Calculations on a ferroelectric Pca2_1 Hf₀.₅Zr₀.₅O₂(001) film sandwiched between W(110) electrodes under short-circuit conditions (8-cation-layer film, cation-ordered, strained bcc W electrodes matching the film, abrupt single domain, cubic fluorite taken as zero polarization, P pointing from bottom interface to top, one O added between cation planes 5 and 6 from the bottom, 1 per 79 Å², charge-neutral cell, counting starts at the interface P points away from) with r2SCAN+rVV10 (remark: not checked against measurements) yield an out-of-plane polar cation-anion offset in cation plane 2 of 0.32 Å, an out-of-plane polar cation-anion offset in cation plane 3 of 0.33 Å, an out-of-plane polar cation-anion offset in cation plane 4 of 0.34 Å, an out-of-plane polar cation-anion offset in cation plane 5 of 0.34 Å, an out-of-plane polar cation-anion offset in cation plane 6 of 0.23 Å and an out-of-plane polar cation-anion offset in cation plane 7 of 0.19 Å.
Calculations on a shorted HfO₂ FeCAP (Pca21 phase, (001) orientation) with RhAl(110) on both sides (8 cation planes thick, CsCl-type RhAl strained to fit the film, abrupt single-domain model, polarization counted from cubic fluorite, polarized from bottom to top, with one O moved from the film's outermost layer into the electrode at the bottom interface, one per 79 Å², neutral cell, planes counted from the interface that the polarization points away from) with r2SCAN+rVV10 (remark: not checked against measurements; an electrode reconstructed) yield an out-of-plane polar cation-anion offset in cation plane 2 of 0.31 Å, an out-of-plane polar cation-anion offset in cation plane 3 of 0.32 Å, an out-of-plane polar cation-anion offset in cation plane 4 of 0.32 Å, an out-of-plane polar cation-anion offset in cation plane 5 of 0.33 Å, an out-of-plane polar cation-anion offset in cation plane 6 of 0.33 Å and an out-of-plane polar cation-anion offset in cation plane 7 of 0.34 Å.
Calculations on a ferroelectric Pca2_1 HfO₂(001) film sandwiched between Ru(0001) electrodes under short-circuit conditions (8 cation planes thick, hcp Ru strained to fit the film, abrupt single-domain model, polarization counted from cubic fluorite, polarized from bottom to top, with one O moved from the film's outermost layer into the electrode at the bottom interface, one per 79 Å², neutral cell, planes counted from the interface that the polarization points away from) with r2SCAN+rVV10 (remark: not checked against measurements; the electrode is strained by up to 6.4%; the moved atom left the layer that it was put in) yield an out-of-plane polar cation-anion offset in cation plane 2 of 0.31 Å, an out-of-plane polar cation-anion offset in cation plane 3 of 0.31 Å, an out-of-plane polar cation-anion offset in cation plane 4 of 0.32 Å, an out-of-plane polar cation-anion offset in cation plane 5 of 0.32 Å, an out-of-plane polar cation-anion offset in cation plane 6 of 0.32 Å and an out-of-plane polar cation-anion offset in cation plane 7 of 0.34 Å.
With r2SCAN+rVV10, we obtain for a ferroelectric o-phase (Pca21) HfO₂ (001) layer between two grounded Ti-terminated TiN (111) contacts (8 cation planes thick, rock-salt TiN strained to fit the film, abrupt single-domain model, polarization counted from cubic fluorite, with 1/2 O removed and 1/2 F added for each outermost cation at its top interface, polarized toward the top interface, planes counted from the interface that the polarization points away from) (remark: not checked against measurements) an out-of-plane polar cation-anion offset in cation plane 2 of 0.27 Å, an out-of-plane polar cation-anion offset in cation plane 3 of 0.28 Å, an out-of-plane polar cation-anion offset in cation plane 4 of 0.28 Å, an out-of-plane polar cation-anion offset in cation plane 5 of 0.28 Å, an out-of-plane polar cation-anion offset in cation plane 6 of 0.28 Å and an out-of-plane polar cation-anion offset in cation plane 7 of 0.28 Å.
Calculations on a ferroelectric Pca2_1 Hf₀.₅Zr₀.₅O₂(001) film sandwiched between Ti(0001) electrodes under short-circuit conditions (8 cation planes thick, ordered alloy, hcp Ti strained to fit the film, abrupt single-domain model, polarization counted from cubic fluorite, planes counted from the interface that the polarization points away from) with r2SCAN+rVV10 (remark: not checked against measurements; the film became distorted at an interface) yield an out-of-plane polar cation-anion offset in cation plane 2 of 0.26 Å, an out-of-plane polar cation-anion offset in cation plane 3 of 0.27 Å, an out-of-plane polar cation-anion offset in cation plane 4 of 0.27 Å, an out-of-plane polar cation-anion offset in cation plane 5 of 0.27 Å, an out-of-plane polar cation-anion offset in cation plane 6 of 0.26 Å and an out-of-plane polar cation-anion offset in cation plane 7 of 0.18 Å.
With r2SCAN+rVV10, we obtain for a ferroelectric Pca2_1 Hf₀.₅Zr₀.₅O₂(001) film sandwiched between Ta(110) electrodes under short-circuit conditions (8 cation planes thick, ordered alloy, bcc Ta strained to fit the film, abrupt single-domain model, polarization counted from cubic fluorite, polarized from bottom to top, with one O moved from the film's outermost layer into the electrode at the top interface, one per 79 Å², neutral cell, planes counted from the interface that the polarization points away from) (remark: not checked against measurements) an out-of-plane polar cation-anion offset in cation plane 2 of 0.29 Å, an out-of-plane polar cation-anion offset in cation plane 3 of 0.30 Å, an out-of-plane polar cation-anion offset in cation plane 4 of 0.31 Å, an out-of-plane polar cation-anion offset in cation plane 5 of 0.31 Å, an out-of-plane polar cation-anion offset in cation plane 6 of 0.32 Å and an out-of-plane polar cation-anion offset in cation plane 7 of 0.32 Å.
With r2SCAN+rVV10, we obtain for a ferroelectric Pca2_1 ZrO₂(001) film sandwiched between Pt(110) electrodes under short-circuit conditions (8 cation planes thick, fcc Pt strained to fit the film, abrupt single-domain model, polarization counted from cubic fluorite, polarized from bottom to top, with one O moved from the film's outermost layer into the electrode at the top interface, one per 80 Å², neutral cell, planes counted from the interface that the polarization points away from) (remark: not checked against measurements; the electrode is strained by up to 5.3%; an electrode reconstructed; the defect may be spread over several sites) an out-of-plane polar cation-anion offset in cation plane 2 of 0.33 Å, an out-of-plane polar cation-anion offset in cation plane 3 of 0.33 Å, an out-of-plane polar cation-anion offset in cation plane 4 of 0.33 Å, an out-of-plane polar cation-anion offset in cation plane 5 of 0.34 Å, an out-of-plane polar cation-anion offset in cation plane 6 of 0.35 Å and an out-of-plane polar cation-anion offset in cation plane 7 of 0.36 Å.
With r2SCAN+rVV10, we obtain for a shorted capacitor of polar (Pca21) HfO2 (001) between Co-ended CoSi2(001) electrodes (8 cation planes thick, fluorite-type CoSi2 strained to fit the film, abrupt single-domain model, polarization counted from cubic fluorite, polarized from bottom to top, with one O moved from the film's outermost layer into the electrode at the top interface, one per 52 Å², neutral cell, planes counted from the interface that the polarization points away from) (remark: not checked against measurements; the electrode is strained by up to 5.6%) an out-of-plane polar cation-anion offset in cation plane 2 of 0.34 Å, an out-of-plane polar cation-anion offset in cation plane 3 of 0.34 Å, an out-of-plane polar cation-anion offset in cation plane 4 of 0.34 Å, an out-of-plane polar cation-anion offset in cation plane 5 of 0.35 Å, an out-of-plane polar cation-anion offset in cation plane 6 of 0.36 Å and an out-of-plane polar cation-anion offset in cation plane 7 of 0.38 Å.